First-principles data

r²SCAN predicts that an O atom (bonded to 1 In, 1 Ga and 2 Zn; 3.59 Å from the defect) at interstitial H (charge -1; as a hydroxyl; nearest metals Zn at 2.5 Å, Ga at 2.6 Å, Zn at 2.6 Å, Ga at 2.8 Å and In at 2.8 Å) in amorphous InGaZnO4 (cooled at 270 K/ps) (remark: not checked against measurements; a learned potential made the glass; it may ionize in a larger cell; metals trap two of the electrons, and in HSE06 such forms are almost never as stable as charge +1; without the cell's charged background, about 0.2 eV higher per unit of positive charge; with the core hole its sign may differ) has an initial-state O 1s core-level binding energy shift relative to the O average in the defect-free film of 0.39 eV and an initial-state O 1s core-level binding energy shift relative to the same atom in the defect-free structure of 0.20 eV.
HSE06 + a hydrogenic model with r2SCAN's band mass gives the point defect F<sub>S</sub> in zinc-blende cadmium sulfide (remark: not converged with the cell's size; this method missed its lab check) a transition level ε(+/0) measured from the VBM of 2.08 eV and a transition level ε(+/0) measured down from the CBM of 0.03 eV. In experiments on CdS (P63mc), the defect level below the conduction band is 35.1 meV (for F, donor, S site) and the defect level below the conduction band is 35.1 meV (for F, donor).
ωB97M-V//ωB97X-D3(BJ) gives the reaction PCl⁺(g) → P(g) + Cl⁺(g) (remark: not checked against measurements) an energy of dissociation at 0 K of 7.39 eV.
r2SCAN+rVV10 predicts that layered hexagonal (held flat) GaN with Y on 16.7% of the cation sites (stress-free, one quasi-random Ga40Y8N48 cell) has an effective coordination number of Ga of 3.6, a mean bond length at Ga sites of 1.964 angstrom, an effective coordination number of Y of 4.7, a mean bond length at Y sites of 2.239 angstrom, an effective coordination number of N of 3.5 and a mean bond length at N sites of 1.988 angstrom.
ωB97M-V//PBE0-D3(BJ) predicts that the gas-phase reaction CH3CH(CH3)NCHCHNC(CH2)CH3 → CH3C(CH2)NCHCHNH + CH3CHCH2 (remark: not checked against measurements) has a ΔH<sub>rxn</sub> at 298 K of 93.0 kJ/mol.
PBEsol + transition-state theory with r2SCAN vibrations gives the Al vacancy on Al/Pt-terminated fluorite PtAl2(110) (bulk-terminated surface) (remark: the same calculation in r2SCAN missed its lab check on pure metals' adatoms; this ideal face wouldn't be stable in equilibrium) a log10 of the defect diffusion coefficient along [-110] in cm²/s at 300 °C of -9.7, a log10 of the surface-layer thickness–diffusivity product for mass transport (δD, cm^3 s^-1), 100 °C, along [-110], at exact stoichiometry of -36.7, a log10 of the surface-layer thickness–diffusivity product for mass transport (δD, cm^3 s^-1), 300 °C, along [-110], at exact stoichiometry of -27.3 and a log10 of the surface-layer thickness–diffusivity product for mass transport (δD, cm^3 s^-1), 400 °C, along [-110], at exact stoichiometry of -24.7.
rev-vdW-DF2 gives MoCp(CO)2 adsorbed on Mo(110) precovered with 11.4 O per nm² (simulation cell of 1.75 nm² in the surface plane) (remark: the layer has a lower arrangement that the search missed) a net atoms-in-molecules (AIM) charge of the adsorbate of -0.89 e, a work function change upon adsorption, ΔΦ of -0.71 eV and a top harmonic vibrational frequency of the adsorbed species of 3156 cm^-1.
RPBE on rescaled r2SCAN geometries predicts that an unsupported (111) film with a thickness of 1.08 nm, made of RhSi (rhodium silicide) (P2<sub>1</sub>3) ([1-21] transport at 300 K, 16 atomic planes, top and bottom surfaces differ, upper one terminated by Rh and cut 0.81 Å above the nearest underlying Si plane) (remark: not checked against measurements) has a G<sub>ball</sub>/W (ΔE<sub>F</sub> = -0.2 eV) of 2.85 G₀/nm, a G<sub>ball</sub>/W (ΔE<sub>F</sub> = -0.1 eV) of 3.14 G₀/nm, a G<sub>ball</sub>/W (ΔE<sub>F</sub> = +0.1 eV) of 1.78 G₀/nm and a G<sub>ball</sub>/W (ΔE<sub>F</sub> = +0.2 eV) of 1.14 G₀/nm.
PBEsol (partly with r2SCAN force constants) + T-matrix and Boltzmann transport gives the point defect Na<sub>Ga</sub> in monoclinic gallium oxide (octahedral Ga site, -2 charge state, free-carrier scattering neglected, defect concentration 1×10²⁰ cm⁻³) (remark: the same calculation in r2SCAN missed its lab check on dopants that give free carriers; the defect's scattering is probably a little low) a ⟨τ<sub>ph</sub>-def⁻¹⟩ at 1.5 THz (IFC perturbation only) of 2.0 ns⁻¹, a ⟨τ<sub>ph</sub>-def⁻¹⟩ at 2 THz (IFC perturbation only) of 9.0 ns⁻¹, a ⟨τ<sub>ph</sub>-def⁻¹⟩ at 3 THz (IFC perturbation only) of 70 ns⁻¹, a ⟨τ<sub>ph</sub>-def⁻¹⟩ at 4 THz (IFC perturbation only) of 74 ns⁻¹ and a ⟨τ<sub>ph</sub>-def⁻¹⟩ at 6 THz (IFC perturbation only) of 76 ns⁻¹.
r2SCAN+rVV10 gives perovskite SrTiO3 with 1 Ba for Sr in 4 formula units ((001) film clamped to the lattice of LaNiO3, space group Cmm2, pseudocubic axes a ≤ b) (remark: not checked against measurements; for one orientation of the dopants) a lattice constant a of 3.806 angstrom, a unit-cell edge length b of 3.806 angstrom, a cell length c of 4.083 angstrom, a V<sub>f</sub>.u. of 59.14 Å3 and a mean bridging-anion bond angle between neighbouring octahedra of 170.6 deg.
ωB97M-V//ωB97X-D3(BJ) predicts that the gas-phase dissociation SiMe3(OtBu) → SiMe3 + OtBu (remark: not checked against measurements) has a dissociation energy at 0 K of 5.13 eV.
CCSD(T)//ωB97X-D3(BJ) gives the gas-phase ion-pair formation e⁻ + Al(OEt)2 → Al(OEt)⁺ + OEt⁻ + e⁻ (remark: not checked against measurements) a thermochemical onset at 0 K of 9.73 eV.
r2SCAN-D4//ωB97X-D3(BJ) gives the gas-phase dissociative ionization e⁻ + Hf(OMe)4(CO) → Hf(OMe)3(CO) + OCH3⁺ (rearranged) + 2 e⁻ (remark: not checked against measurements) a thermochemical onset at 0 K of 11.47 eV.
rev-vdW-DF2 gives RhBr<sub>3</sub> (rhodium(III) bromide) (C2/m) (remark: has imaginary modes) a top of the phonon spectrum, neglecting LO/TO splitting of 251 cm^-1, an E<sub>ZPE</sub> of 0.027 eV atom⁻¹ and a molar vibrational entropy at 298 K (per mole of formula units) of 150.1 J/(mol K).
r2SCAN-D4//ωB97X-D3(BJ) gives gaseous WCp(NO)⁺ (doublet, cation of: (cyclopentadienyl)(nitrosyl)tungsten) an electronic energy of the sextet relative to the doublet of 0.56 eV and a ΔE<sub>elec</sub> (quartet − doublet) of 0.64 eV.
r²SCAN gives a free-standing 0.61 nm thick (111) film of CoSi2 (Fm-3m) (6 atomic layers, both faces Si-terminated and cut 0.77 Å above the next Co layer, 300 K, current along [10-1]) (remark: not checked against measurements) a G<sub>ball</sub>/W (ΔE<sub>F</sub> = -0.2 eV) of 10.1 G₀/nm, a G<sub>ball</sub>/W (ΔE<sub>F</sub> = -0.1 eV) of 9.38 G₀/nm, a G<sub>ball</sub>/W (ΔE<sub>F</sub> = +0.1 eV) of 7.43 G₀/nm and a G<sub>ball</sub>/W (ΔE<sub>F</sub> = +0.2 eV) of 6.40 G₀/nm.
rev-vdW-DF2//r2SCAN+rVV10 gives the removal of one surface atom as HfF4(g) on initially clean monoclinic HfO<sub>2</sub>(-111) with 6.9 HF per nm² adsorbed (lateral cell area of 1.31 nm²) (remark: not checked against measurements; a rebuilt layer, which a real surface needn't reach; an upper bound) a lowest removal energy found among the sites, with any ligands supplied by the surface of 5.82 eV.
transition-state theory on HSE06-D3(BJ)//r2SCAN+rVV10 gives MoO2Cl2 adsorbed on a full inhibitor layer of ethanol (bound by EtOH + OH* → C2H5O* + H2O; 5.4 per nm²) on amorphous Al<sub>2</sub>O<sub>3</sub> with 7.2×10¹⁴ OH/cm² (lateral cell area 1.11 nm², under 10 Pa of gas) (remark: not checked against measurements; one patch of a glass that a learned potential made; the slab has a lower form; with estimated vibrations) a common logarithm of the fraction of sites occupied by the intact molecule at equilibrium at 400 °C, disregarding reactions of -7.1.
r2SCAN-D4/SMD//B3LYP-D4 with 12 explicit outer waters predicts that the ionization of [Si(H<sub>3</sub>SiO<sub>4</sub>)(OH)<sub>3</sub>] in water to its conjugate base [Si(H<sub>2</sub>SiO<sub>4</sub>)(OH)<sub>3</sub>]⁻ and H⁺ (ligand, in any protonation state: silicate) (remark: the same calculation in ωB97M-V/SMD missed its lab check; the method's mean absolute error on like measurements is 2.6 log units; a structure keeps a stray imaginary mode) has an acid dissociation exponent at 25 °C of 4.8.
transition-state theory on HSE06-D3(BJ)//r2SCAN+rVV10 gives MoCl5 adsorbed on a full inhibitor layer of (dimethylamino)trimethylsilane (bound by SiMe3(NMe2) + H* → SiC3H9* + C2H7N; 2.7 per nm²), less one molecule per cell, on amorphous WO3 with 4.1 OH per nm² (a model of tungsten's native oxide) (1.46 nm² cell) (remark: not checked against measurements; one patch of a glass that a learned potential made; with estimated vibrations) an Arrhenius E<sub>des</sub> for intact molecular desorption at 400 °C of 0.91 eV, a log10 of the first-order rate constant for molecular desorption in s⁻¹ at 250 °C of 8.5, a log10 of the first-order rate constant for molecular desorption in s⁻¹ at 400 °C of 10.5 and a log10 of the first-order rate constant for molecular desorption in s⁻¹ at 550 °C of 11.7.
LC-ωPBE-D3(BJ)/SMD//B3LYP-D4 with no outer waters gives the aqueous conversion of [In(C7H6N2)(H2O)5]³⁺ (octahedral, singlet, ligand bound by 1 ring N, protonated at ring N) to [In(C7H6N2)(H2O)6]³⁺ (pentagonal bipyramidal, singlet, ligand bound by 1 ring N, protonated at ring N) (balanced by liquid water; ligand, in any protonation state: benzimidazole) (remark: not checked against measurements) a standard Gibbs energy difference (products − reactants) at 25 °C of 29.1 kJ/mol.
r²SCAN predicts that the point defect Ag<sub>i</sub> in β-silicon nitride (spin magnetic moments of 1 and 0 μB in charge states -2 and -3, respectively) (remark: one charge is never the lowest (negative U)) has a ΔQ (-2/-3) of 1.17 amu^½ Å and a largest atom displacement on changing charge state, -2/-3 of 0.11 angstrom.
r2SCAN+rVV10 with HSE06 band edges predicts that the point defect P<sub>i</sub> in GeAsSe (Pnna) (under the most favourable growth conditions for the dopant, Δμ_P = 0 eV relative to the elemental phase) (remark: a lower state may be missing; the guest may have taken a host atom's site; not checked against measurements) has an E<sub>f</sub>(q = +3, E<sub>F</sub> = E<sub>VBM</sub>) of 0.42 eV and an E<sub>f</sub>(q = +2, E<sub>F</sub> = E<sub>VBM</sub>) of 0.55 eV.
r2SCAN-D4//ωB97X-D3(BJ) predicts that the gas-phase dissociative electron attachment e⁻ + Hf(MeCp)2Me(OMe) → Hf(MeCp)Me(OMe) + MeCp⁻ (remark: not checked against measurements) has a thermochemical onset at 0 K of 2.32 eV.